Crystal	Space group	System	Theory	Remark	Surface energy [J/m2]	experimental value
α-HGaO2	Pnma	(010) surface, 6.0 Å film	PBEsol	-	1.12	-
TiAlO3 (titanium aluminum oxide)	R-3, no. 148	(11-20) slab, 7.4-Å-thick slab	PBE	-	1.35	-
W-Mo compound WMo4	Fmmm, no. 69	(0 1 0) slab, 4.4-Å-thick slab	LDA	-	3.17	-
Ga3P2As	Imm2, no. 44	(0 1 0) slab, 5.9-Å-thick slab	PET-OMat-S (machine-learned potential)	-	0.76	-
Al2AsSb	R3m, no. 160	(11-20) slab, 10.6-Å-thick slab	PET-OMAD-S (machine-learned potential)	-	0.62	-
ScAu3	P63/mmc	(0001) surface, 9.6 Å film	PBEsol	doubtful: it includes the strain energy of another functional's geometry	1.32	-
InAlSb2 (indium aluminum antimonide)	P3m1, no. 156	(11-20) slab, 8.9-Å-thick slab	SevenNet-l3i5 (machine-learned potential)	-	0.34	-
Ti-Zn-Sn compound Ti2ZnSn	Pmmm, no. 47	(1 1 0) slab, 7.1-Å-thick slab	r2SCAN	-	1.34	-
YTiGe	P4/nmm	(100) surface, 6.0 Å film	revPBE	doubtful: it includes the strain energy of another functional's geometry	1.57	-
A-type Y2O3	P-3m1	(0001) surface, 11.6 Å film	PBEsol	-	0.87	Y2O3 (cubic, Ia-3): mean surface energy 1.66 J/m² (surface enthalpy)
HfSe (hafnium selenide)	P-6m2, no. 187	(11-20) slab, 5.2-Å-thick slab	LDA	doubtful: it includes the strain energy of another functional's geometry	1.60	-
silver subfluoride (Ag2F)	-	(10-10) slab, 12.7-Å-thick slab	MACE-MPA-0 (machine-learned potential)	-	0.59	-
HgTe (mercury telluride)	F-43m, no. 216	(1 1 0) slab, 11.5-Å-thick slab	PBEsol	-	0.19	-
Ta-W-Ag compound TaW3Ag	Cm, no. 8	(0 1 0) slab, 9.1-Å-thick slab	r2SCAN	doubtful: it includes the strain energy of another functional's geometry	2.63	-
Re2N (rhenium nitride)	P6_3/mmc, no. 194	(10-10) slab, 4.9-Å-thick slab	PBE	doubtful: it includes the strain energy of another functional's geometry	1.77	-
CoCuSi2 (cobalt copper silicide)	Pmn2_1, no. 31	(0 1 0) slab, 10.4-Å-thick slab	LDA	doubtful: it includes the strain energy of another functional's geometry	2.30	-